ScGe₂ (scandium digermanide) (space group C2/m) by DFT-PBEsol → mean atomic volume 19 Å^3/atom
Na2ScBiSe2S2 (space group P2/m) by vdW-DF-cx → reciprocal of the direction-averaged inverse hole effective mass 0.421 m_e